DFT results

Task: estimate the DFT-r2SCAN result for Cu at a Σ = 7 (321)[1̄11] symmetric tilt boundary in BCC Mo (one solute per 0.93 nm² of boundary area) (remark: not checked against measurements).
Answer: segregation energy to the free surface, referenced to a substitutional solute in bulk Mo, most favourable site on either fracture surface (negative favours segregation) -1.31 eV